| Formula | Symmetry | System | Method | Remark | Result |
|---|---|---|---|---|---|
| adsorbate-free AlN(10-10) | - | ordered monolayer of the carboxylic acid C12H24O3 (R-COOH → RCOO* + H*, R = 11-hydroxyundecyl, H* on a surface anion), grafting density 2.59 molecules/nm², 2 per simulation cell | optB88-vdW on rev-vdW-DF2 geometries | this kind of calculation missed its lab check; such changes were mostly too negative | work function shift ΔΦ on coating (vacuum-level step, excluding band bending) -1.30 eV |
| substitutional C on the O site near the a-SiO₂/a-InGaZnO₄ interface, model 2 | - | depth in a-InGaZnO₄ = 3.4 Å, relative to interface 2 | DFT-HSE06 | one site in one model; a metastable level; the glass itself may hold the carrier; this method missed its lab check | trap energy ET − EV for the -1/-2 transition, with respect to the a-InGaZnO₄ valence band 2.55 eV |
| loss of one H atom from adsorbed CH₃CH(CH₃)OH to the Mo(110) surface, leaving CH₃CH(CH₃)O* and H*, at a chlorine precoverage of 8.0 atoms per nm² | - | surface cell area 1.12 nm² | RPBE//rev-vdW-DF2 | any barrier to entering the layer is left out | saddle-point energy with respect to the gaseous reactant 1.65 eV |
| Ni₂Si | Pnma | V_Ni–B complex, minimum-energy V_Ni site, B neighbors: 8 Ni, one Si relocated to give Si_Ni + V_Si | r2SCAN+rVV10 on rescaled r2SCAN geometries | not checked against measurements; includes the vacancy's move to another kind of site | binding energy of interstitial boron to the vacancy excluding ZPE (positive for attraction) 0.83 eV; zero-point-corrected vacancy binding energy E_bind of interstitial B (ZPE from r2SCAN, positive when binding is favorable) 0.87 eV |
| β-Ga₂O₃ | - | Ti_Ga–Va_Ga pair, charge +1, spin 1/2, on the Ga site with 4 O at a mean 1.84 Å and the Ga site with 4 O at a mean 1.84 Å, about C2 symmetry, nucleus: O with 4 Ga at 1.88 to 2.09 Å, 2.79 Å from the atom with the most spin, mean of 2 alike | DFT-HSE06 | the ground state is unsure; may be spin-contaminated | l = 1 component of the spin population in the atom's PAW sphere 0.018 electrons |
| diamond cubic Si | Fd-3m | As on Si's site next to Te on Si's site, in its lowest form at each charge | DFT-HSE06 | the pair may not be bound | (+2/+1) defect level above the top of the valence band 0.05 eV; pressure coefficient of ε(+2/+1) − EV -14 meV/GPa; linear pressure coefficient of E_CBM − ε(+2/+1) -4 meV/GPa |
| Ge–Si bond oxidation in Ge(SiH₃)(OH)₂-SiH₃ (SiGe cluster model) by aqueous H₂O₂ | - | without extra explicit H₂O, c(etchant) = 1 mol/L, stepwise oxidation route | LC-ωPBE-D3(BJ)/SMD//B3LYP-D4 | this method missed its lab check | complexation free energy at 25 °C (reactant complex minus separated reactants) 24.4 kJ mol⁻¹; ΔG at 25 °C from the separated reactants to the first transition state (Ge–O bond formation with hydrogen transfer) 118.5 kJ mol⁻¹; Gibbs energy change from the separated reactants to the first intermediate (adduct) at 25 °C 100.1 kJ mol⁻¹; Gibbs energy of the second transition state relative to the separated reactants (Si-O forms and Ge-O breaks, 25 °C) 119.7 kJ/mol; G(INT2) − G(separated reactants), bond intact, 25 °C 106.8 kJ mol⁻¹; Gibbs free energy of TS3 (Ge-Si bond cleavage) relative to the separated reactants at 25 °C 121.8 kJ mol⁻¹ |
| zero-bias MIM junction of FE Hf₀.₅Zr₀.₅O₂(001) (Pca2_1) with Au(111) on both sides | - | 8 cation planes thick, ordered alloy, fcc Au strained to fit the film, abrupt single-domain model, polarization counted from cubic fluorite, polarized from bottom to top, with one O moved from the film's outermost layer into the electrode at the top interface, one per 79 Å², neutral cell | LDA on r2SCAN+rVV10 geometries | the same calculation in r2SCAN+rVV10 missed its lab check; an electrode reconstructed; the defect may be spread over several sites | ΔE for O transfer (film → electrode) 3.54 eV |
| AlOs | Pm-3m | vacancy-mediated Zr diffusion, from substitutional Zr on the Os sublattice plus an Os vacancy, the most stable pair having Zr on an Al site | DFT-r2SCAN | - | Bader charge on Zr at the saddle point 1.35 e; magnetic moment of Zr at the transition state 0 Bohr magnetons; defect relaxation volume in the saddle-point configuration 12.6 Å3; minimum Zr-Al distance at the transition state 2.77 Å; minimum Zr-Os distance at the transition state 2.85 Å |
| reaction Ru(C6H6)(chd)* → Ru(chd)* + C6H6* on Al-terminated RuAl(100) precovered with 16.1 H per nm² | - | 1.61 nm² cell, chd: 1,3-cyclohexadiene | RPBE//rev-vdW-DF2 | DFT didn't follow the whole path; it binds differently on the clean surface; the clean surface's value is doubtful | change in transition-state energy from the clean surface, with both energies relative to the gas -0.66 eV |
| gaseous MnCp(CO)2(PF3) | - | name: dicarbonyl(cyclopentadienyl)(trifluorophosphine)manganese | ωB97M-V without VV10//ωB97X-D3(BJ) | not checked against measurements | mean static electronic polarisability 18.9 Å3 |
| one Ta adatom at the triangular-microfaceted B step of the Ir(111) surface | - | - | transition-state theory on RPBE with r2SCAN+rVV10's prefactor | the same calculation in r2SCAN+rVV10 missed its lab check on barriers | per-path rate constant for interlayer hopping down the step at 25 °C 0.00033 s⁻¹; per-path rate constant for interlayer hopping down the step at 100 °C 0.53 s⁻¹; per-path rate constant for interlayer hopping down the step at 250 °C 2300 s⁻¹; per-path rate constant for interlayer hopping down the step at 400 °C 240000 s⁻¹ |
| bare anatase TiO₂(001) surface | - | etch step SF4(g) → F (on 1 Ti) + SF3 (on 1 O), with the surface's Ti-O parted (SF4 breaking its S-F bond), 1.28 nm² surface cell | ωB97M-V//r2SCAN+rVV10 | not checked against measurements; the surface is metastable, as it has a lower form | reaction energy from the separated reactants to the product -2.38 eV |
| Na segregated to the coincidence interface between Cu(111) and Ru(0001) | - | most strongly compressed Cu site, area per solute 0.72 nm², surface cells matched 13:12, θ = 16.1°, ε(Ru) = -2.7% and -2.7% | DFT-r2SCAN | not checked against measurements; an idealized interface, with no sites tried inside the Ru | ΔE_seg (bulk Cu substitutional reference, negative = exothermic segregation) 0.06 eV |
| amorphous In-Zn oxide (In:Zn = 1:1) | - | O atom (bonded to 2 In and 2 Zn at 1.98 to 2.31 Å), defect-free, quenched sample 5 | HSE06 on r2SCAN geometries | such values missed their lab check; a learned potential made the glass | C_Q (e²qQ/h) of ¹⁷O 1.86 MHz |
| fluorinated monoclinic HfO2(-111), with 18.3 F per nm² | - | one impact of a neutral 25 eV Ne atom, incident along the normal, aimed at a point 0.1 Å from the highest Hf atom, on a line that passes 0.54 Å from F 1.8 Å above the top and 0.10 Å from Hf at the top, slab at 0 K, depths below the host's highest atom, negative above it | r2SCAN molecular dynamics | one trajectory, not a mean | PE gain (t = 184 fs) 9.46 eV |
| non-crystalline Ga-Zn oxide of metal composition Ga:Zn = 1:2 | - | O atom (bonded to 4 Zn; 2.77 Å from the defect) at an O vacancy holding two H (charge 0; as two H on metals; the missing O was bonded to 4 Zn; nearest metals Zn at 1.6 Å, Zn at 1.8 Å, Zn at 2.3 Å, Zn at 2.6 Å and Zn at 3.4 Å) | LAK on r2SCAN geometries | such values missed their lab check; a learned potential made the glass | C_Q (e²qQ/h) of ¹⁷O -2.85 MHz |
| transformation of NH₂OH plus SiH₂(OH)(GeH₃) into SiH₂(OH)(ONH₂) plus GeH₄ under aqueous conditions | - | non-ionized species at 1 mol·L⁻¹ in pure water, solvent not modeled explicitly | r2SCAN-D4/SMD//B3LYP-D4 | checked against only a few measurements | reaction Gibbs energy ΔrG at 25 °C -87.1 kJ mol⁻¹ |
| bare Cu(110) | - | ordered monolayer of the thiol C10H5F17S (R-SH → RS* + ½ H2, R = 1H,1H,2H,2H-perfluorodecyl), 2.79 molecules per nm², 1 per cell | optB88-vdW on rev-vdW-DF2 geometries | not checked against measurements; noisy by about 0.05 eV | surface work function prior to functionalisation 4.79 eV |
| Mo₃Si | Pm-3n | vacancy-mediated Al diffusion, at a Mo lattice site with a paired Mo vacancy, rich limits bounded by the pure elements or by spontaneously forming vacancies, no competing compounds included | PBEsol on r2SCAN geometries | the same calculation in r2SCAN missed its lab check; an upper bound; diffusion in real samples may be far faster | Q with thermal equilibrium vacancies (Mo-rich limit) 4.44 eV; Q with thermal equilibrium vacancies (Si-rich limit) 3.95 eV |
| amorphous In-Ga oxide (In:Ga = 1:5) | - | In atom (bonded to 5 O at 2.09 to 2.20 Å), defect-free, quenched sample 8 | DFT-r2SCAN | such values missed their lab check, which had only other elements; a learned potential made the glass; the sign means little, as η is near 1 | ¹¹⁵In quadrupolar coupling constant C_Q 243 MHz; quadrupolar asymmetry parameter ηQ 0.91 |
| Si-O bond cleavage in Si(C(CH₃)₃)(OH)₂-OSiH₃ by HF in aqueous solution (low-k film or silane monolayer cluster model) | - | 3 additional explicit H₂O, etchant at 1 mol L⁻¹, associative reaction path | r2SCAN-D4/SMD//B3LYP-D4 | this method missed its lab check | Gibbs free energy barrier at 25 °C (largest rise from the reactants or any preceding minimum) 71.2 kJ mol⁻¹; decadic logarithm of the Eyring–Polanyi rate per bond in s⁻¹ at 25 °C with etchant at 1 mol dm⁻³ 0.3 |
| OH-terminated α-cristobalite SiO₂(101) with 4.9 OH nm⁻² as single silanols | - | reaction O-H* + SiMe(OMe)3 + H2O → O-SiMe(OMe)2* + MeOH + H2O (first ligand exchange), 1.63 nm² supercell | transition-state theory on RPBE//r2SCAN+rVV10 | r2SCAN+rVV10 missed its lab check on barriers | log10 of the rate constant (s⁻¹) for reaction from the adsorbed state at 100 °C -9.6; log10 of the rate constant (s⁻¹) for reaction from the adsorbed state at 200 °C -5.3; log10 of the rate constant (s⁻¹) for reaction from the adsorbed state at 300 °C -2.5 |
| β-Si₃N₄(0001) surface with 6.0 NH₂ and 6.0 NH groups per nm² | - | etch step (*N)2TiF2 + HF(g) + H2O(g) → (*N)TiF3 + *NH + H2O(g) (HF breaking the Ti-N back bond, with H2O as the proton's relay; once the site has reacted with 1 HF; Ti in place of the reacting Si atom; the site also has a dative bond to *NH2), 1.50 nm² surface cell | r2SCAN+rVV10 | a proton is already shared or passed in the adsorbed state | ZPE correction to the coadsorption energy of the two reactant molecules before reaction 0.14 eV |
| Si₂₂C₂₂O₃₃H₆₆ supercell representing low-k OSG (SiCOH) with one terminal methyl per Si | - | reaction Si-CH3 + H2S → Si-SH + CH4 of one molecule with one Si-CH3 bond, one representative site, d(Si–C) = 1.85 Å, attacked Si bound to 3 O + 1 C, leaving C to 3 H + 1 Si, ∠Si–C–X = 110°, 111°, 112° | r2SCAN+rVV10 | this method missed its lab check on reaction energies; the glass is a bond-switching model | energy change on reaction (starting from the free gas and the empty glass, by-product lost to the gas phase, negative if energetically favoured) -0.72 eV |
| MgZn3Se4 | P-43m | Pd on Mg's site, an ordered alloy | DD-RSH-CAM | - | emission linewidth at room temperature for hole capture by the -1 charge state 0.32 eV |
| reaction TaH(NH2)Cp2* → TaHCp2* + NH2* on N-terminated ε-TaN(10-11) | - | - | r2SCAN+rVV10//rev-vdW-DF2 | the same calculation in rev-vdW-DF2 missed its lab check; an adsorbate's ring lies on the surface, and has nearly left its metal | transition-state energy relative to the adsorbed reactant 1.19 eV |
| O* + NH₂* → OH* + NH* on Si-terminated Mo₅Si₃(110) | - | - | harmonic transition-state theory on optB88-vdW//rev-vdW-DF2 | the same calculation in rev-vdW-DF2 missed its lab check on barriers | log10(kf/s⁻¹) at 200 °C, per site at unit coverages -6.1; log10(kf/s⁻¹) at 300 °C, per site at unit coverages -2.8; log10(kf/s⁻¹) at 400 °C, per site at unit coverages -0.4; log10 of the reverse rate constant in s⁻¹ at 300 °C, per site at unit coverages 1.6 |
| solid Hf(C9H16NO2)2(NEt2)2 (C9H16NO2 has SMILES COCCCN=C(C)C=C(C)[O-]) | - | molecular crystal, SG C2/c, 2 f.u./primitive cell, hypothetical packing modeled on the Zr analog | rev-vdW-DF2 | - | ρ 1.441 g/cm³; lattice repeat distance along the unique axis 9.682 Å |
| Al₃GaP₄ | P-43m | Cr_Al defect, ordered phase of the alloy | r2SCAN with HSE06 band edges | this method missed its lab check | maximum stable charge state 1 e |
| alpha-Al₂O₃ | R-3c | Ga_Al–Si_Al pair, charge 0, spin 1/2, about C3 symmetry, nucleus: O with 1 Si at 1.81 Å and 2 Al at 1.83 to 1.88 Å, 2.36 Å from the atom with the most spin, mean of 3 alike | PBEsol on HSE06 geometries | this charge is never the stable one | ¹⁷O Fermi contact term -45.9 MHz; uniaxial hyperfine constant b of the oxygen-17 nucleus (A∥ = a + 2b) -4.76 MHz; CQ(¹⁷O) 3.39 MHz; net unpaired spin inside the atomic Voronoi polyhedron 0.038 electrons |
| Si dangling bond (backed by two C and one N) with Sb substituted for the Si, near the interface of nitrided SiO₂ on 4H-SiC(11-20) | - | d = 0.7 Å into 4H-SiC from interface 1 | HISS | one site in one model; one charge is only metastable; the same calculation in HSE06 missed its lab check | (0/-1) charge transition level above the VBM of 4H-SiC 4.33 eV |